Simulation summary

| Crystal | System | Theory | Remark | log10 of the rate per empty site in s⁻¹ for gas-phase reactant at 1 Torr crossing the barrier at 150 °C | log10 of the rate per empty site in s⁻¹ for gas-phase reactant at 1 Torr crossing the barrier at 250 °C | log10 of the rate per empty site in s⁻¹ for gas-phase reactant at 1 Torr crossing the barrier at 350 °C | log10(k/s⁻¹) from the adsorbed state at 150 °C | log10(k/s⁻¹) from the adsorbed state at 250 °C | log10(k/s⁻¹) from the adsorbed state at 350 °C |
|---|---|---|---|---|---|---|---|---|---|
| amorphous SiO2 with 4.1 F per nm² | ligand transfer F* + NbCl5 → Cl* + NbFCl4, which hands Cl to a top Si atom (originally bonded to 3 O and 1 F), 1.45 nm² cell | transition-state theory on rev-vdW-DF2//r2SCAN+rVV10 | r2SCAN+rVV10 missed its lab check on barriers; one patch of a glass that a learned potential made; the surface is metastable, as it has a lower form | -9.2 | -7.5 | -6.3 | -2.7 | 0.1 | 2.0 |